## amorphous In-Ga oxide (In:Ga = 3:1), O atom (bonded to 2 In and 2 Ga; 3.33 Å from the defect) at an O vacancy (charge 0; the missing O was bonded to 3 In and 1 Ga; nearest metals Ga at 1.5 Å, In at 1.8 Å, In at 2.4 Å, In at 3.3 Å and Ga at 3.3 Å)
LAK on r2SCAN geometries results
remark: such values missed their lab check; a learned potential made the glass; the sign means little, as η is near 1
C_Q(¹⁷O): -2.47 MHz

## the gas-phase ion-pair formation e⁻ + Sn(GeH3)Cl3 → Sn(GeH3)Cl2⁺ + Cl⁻ + e⁻
ωB97M-V//ωB97X-D3(BJ) results
remark: not checked against measurements
thermodynamic threshold (T = 0 K): 7.62 eV

## Cu adatom at a close-packed Ta(110) step
transition-state theory on RPBE with PBEsol's prefactor results
remark: the same calculation in r2SCAN+rVV10 missed its lab check on barriers
terrace hopping rate per path at 25 °C: 1.4e+07 s⁻¹
terrace hopping rate per path at 100 °C: 1.4e+08 s⁻¹
terrace hopping rate per path at 250 °C: 1.9e+09 s⁻¹
terrace hopping rate per path at 400 °C: 8.2e+09 s⁻¹

## clean Ge(111)-(2×2) adatom reconstruction, neutral B atom on Ge's site, 1.66 nm² supercell
HSE06-D3(BJ)//r2SCAN+rVV10 results
remark: r2SCAN+rVV10 missed its lab check
segregation energy from the sixth atomic layer to an adatom's place (negative if favourable): 1.21 eV
segregation energy from the sixth atomic layer to the top atomic layer (a site that bears an adatom) (negative if favourable): 0.60 eV
segregation energy from the sixth atomic layer to the top atomic layer (a threefold site) (negative if favourable): 0.18 eV
6th-to-2nd-layer segregation energy, negative when segregation is favoured: -0.29 eV
segregation energy from the sixth atomic layer to the third atomic layer, negative if favourable: -0.18 eV

## hexagonal MgB$_2$, crystal structure from r2SCAN
DFT-HSE06 results
resistivity–mean free path product for transport along a, constant-λ approximation: 9.38 ×10⁻¹⁶ Ω m²
c-axis ρ₀λ figure of merit in the constant-mean-free-path approximation: 10.6 ×10⁻¹⁶ Ω m²
ρλ product (constant mean free path, from the direction-averaged conductivity): 9.76 ×10⁻¹⁶ Ω m²

## isolated neutral Mg–Ir diatomic system, lowest state identified, spin-unrestricted SCF
scalar-relativistic Hartree-Fock results
remark: unlike r2SCAN's
N$_α$ − N$_β$ at R = 0.7 Å: 5
N$_α$ − N$_β$ at R = 1.5 Å: 3
N$_α$ − N$_β$ at R = 1.6 Å: 3
N$_α$ − N$_β$ at R = 1.8 Å: 3
N$_α$ − N$_β$ at R = 2 Å: 3

## an N dangling bond (backed by three Ga) near the interface of Si3N4 on the polar faces of GaN, 0.9 Å into the GaN from interface 2, the N face, (000-1), of GaN against Si3N4, total charge 0, reaction: N-H + H′2 → N-H′ + HH′
DFT-HSE06 results
remark: one path at one site in one model; not checked against measurements
ΔE$_{rxn}$: 0.68 eV

## solid AlF$_3$ (R-3c), etch reaction AlF3(s) + NH3(g) → AlF3(NH3)(g)
r2SCAN+rVV10 results
overall reaction energy, normalised to the number of atoms removed: 1.56 eV

## gaseous Co(tmeda)(SiH3)Cl, tmeda: tetramethylethylenediamine
ωB97X-D3(BJ) results
electric dipole moment: 8.72 D

## Re_Hf in free-standing monolayer 1T-HfSe$_2$
DFT-HSE06 results
remark: a hybrid suits the metal reservoir poorly; a lower bound, as the guest's own compounds aren't counted; not checked against measurements
E$_{form}$ (neutral, Hf-rich, hcp Re reservoir): 4.38 eV
E$_{form}$ (neutral, Se-rich, hcp Re reservoir): -0.27 eV

## gaseous C2F5CH=CH2, name: 3,3,4,4,4-pentafluoro-1-butene
ωB97X-D3(BJ) results
Hirshfeld charge summed over the atoms of the CH$_2$ moiety: 0.07 e
Hirshfeld charge summed over the atoms of the CH moiety: -0.03 e
min. Hirshfeld charge, single C atom (no C–H bond): 0.11 e
max q$_{Hirshfeld}$(C not bonded to H): 0.19 e
lowest F Hirshfeld atomic charge: -0.07 e
maximum Hirshfeld partial charge among the F atoms: -0.06 e

## the gas-phase ion-pair formation e⁻ + La(iPr-fmd) → La⁺ + iPr-fmd⁻ + e⁻, iPr-fmd: N,N'-diisopropylformamidinato
B2GP-PLYP-D3(BJ)//ωB97X-D3(BJ) results
remark: not checked against measurements; a ground state's spin is unsure; an atom's spin-orbit lowering may be too small
thermodynamic threshold (T = 0 K): 8.26 eV

## gaseous CF3CHFCHF2, name: 1,1,1,2,3,3-hexafluoropropane
r2SCAN-D4//ωB97X-D3(BJ) results
remark: not checked against measurements
adiabatic electron affinity with substantial bond lengthening in the anion: 0.34 eV
anion vertical detachment energy (anion greatly stretched): 3.18 eV

## Al–N bond cleavage in Al(OH)$_2$(H$_2$O)-NHAl(OH)$_2$(H$_2$O) (a cluster model of AlN) by HBr in aqueous solution, direct reaction with 1 M pre-associated etchant without forming an adduct, 3 extra explicit solvent waters
PBE0-D3(BJ)/SMD//B3LYP-D4 results
remark: this method missed its lab check; includes the metal's uptake of water; the metal may hold too few waters; forms with a further bridge, which can be much lower, were left out
ΔG$_{RC}$ relative to isolated reactants (T = 25 °C): -32.8 kJ/mol
Gibbs free energy of the transition state (Al–Br formation, Al–N cleavage) relative to the separated reactants at 25 °C: 31.6 kJ/mol
Gibbs energy ΔG of the post-reactive complex relative to the reactants at infinite separation (25 °C): -54.2 kJ/mol

## amorphous In-Ga-Zn oxide (In:Ga:Zn = 2:2:1), O atom (bonded to 2 In and 1 Ga; 3.37 Å from the defect) at interstitial H (charge +1; as a hydroxyl; nearest metals In at 2.4 Å, In at 2.6 Å, Ga at 2.7 Å, In at 3.1 Å and In at 3.3 Å)
LAK on r2SCAN geometries results
remark: such values missed their lab check; a learned potential made the glass; includes a lasting rearrangement of the glass
C_Q(¹⁷O): 4.88 MHz

## the reaction RuO(CH2CHCHCH2)* → RuO* + CH2CHCHCH2* on Ru(10-11)
RPBE//rev-vdW-DF2 results
remark: this method puts whole depositions too far uphill
surface reaction energy ΔE, each adsorbate in its own cell: 0.08 eV